formula  symmetry  theory  remark  enthalpy of mixing ΔH$_{mix}$ from the I4/m end members Sr$_2$ZrTiO$_6$ and Ca$_2$ZrTiO$_6$ [meV atom⁻¹]
SrCaZrTiO$_6$  I$\bar{4}$  PBE  doubtful: the cell and its end members may not have kept one structure  3.038